First-principles data

With mBJ, we obtain for As4 Be1 Cd1 Ge2 [No. 82] a direction-averaged hole mass mh (harmonic mean) of 0.192 m0. Calculations on wurtzite ZnO [No. 186] (-0.5% strain applied along the [1-100] axis) with DFT (r2SCAN) yield an energy difference ΔE with respect to the unstrained lattice of 0.109 meV per atom and a uniaxial stress (tension positive) of -0.590 GPa. Calculations on Ag2 Cd1 Ge1 Se3 Te1 [No. 8] ((010) biaxial strain, ε = -0.8%) with DFT-PBEsol yield an energy difference ΔE with respect to the unstrained lattice of 0.788 meV per atom and a mean in-plane stress (negative in compression) of -0.585 GPa. With DFT-PBEsol, we obtain for Cs2SrMnI6 [Fm-3m] a direction-averaged hole mass mh (harmonic mean) of 0.652 m0, an isotropic shear modulus μ (Hill approximation) of 7.90 GPa, an E_Hill of 20.82 GPa, an elastic constant C11 of 36.99 GPa, an elastic constant C12 of 10.01 GPa and an elastic constant C44 of 5.44 GPa. With DFT (r2SCAN), we obtain for Cu5 Mg1 [No. 191] a ρλ along the c-axis of 7.906 10⁻¹⁶ Ω m². With DFT-PBEsol, we obtain for Ag6 F8 Sr1 [No. 148] an elastic constant C13 of 58.59 GPa, an elastic constant C33 of 79.16 GPa, an elastic constant C44 of 23.46 GPa, a νH of 0.415, an isotropic aggregate VP of 3.393 km/s and a speed of sound (shear waves, polycrystal) of 1.290 km/s. With r²SCAN+D3(BJ)-ATM, we obtain for Al2 Mg1 S2 Se2 [No. 3] a mean electronic dielectric constant ε∞ of 4.607 and a directionally averaged long-wavelength refractive index of 2.147. With DFT (r2SCAN), we obtain for WRu2Ni [P4/mmm] (+2% uniaxial strain along [001], other dimensions held) a calculated band gap of 0.0 eV.